Compound	Space group	Case	Method	Remark	Result
B5N4As	I-4	-	PBEsol	-	transverse speed of sound in a polycrystal 7.982 km/s; elastic Debye temperature 1350 K
CuInSiTe4	I-4	-	SevenNet-0 (machine-learned potential)	-	elastic constant C44 11.95 GPa; Poisson's ratio (Hill average) 0.347; longitudinal speed of sound in a polycrystal 2.632 km/s; transverse speed of sound in a polycrystal 1.275 km/s; elastic Debye temperature 134.7 K
Hf2TiS4Se2	P3m1	-	r2SCAN+D3(BJ)	-	density 5.724 g/cm³; mean distance to the nearest neighbour 2.529 Å; lattice constant a 3.606 Å; lattice constant c 17.80 Å; mean distance from the Ti site to its 6 nearest neighbours 2.513 Å
Au4S4I3Br	P1	-	optB86b-vdW	doubtful: it includes the strain energy of another functional's geometry	formation energy -0.22 eV per atom
Hg4Cd2SeS5	Cm	-	PBEsol	-	formation energy -0.34 eV per atom
SrAg2PbCl6	R-3	-	r2SCAN+rVV10	doubtful	hole mass (harmonic mean over directions) 2.355 m_e
SnHgSr	P63mc	+2% uniaxial strain along [0001], other dimensions held	PET-MAD-S 1.6 (machine-learned potential)	-	lowest optical phonon at the zone centre (negative if imaginary) 47.06 cm⁻¹
Zn6TiO8	Fm-3m	+1.5% uniaxial strain along [111], other dimensions held	HISS	-	calculated smallest direct gap 4.237 eV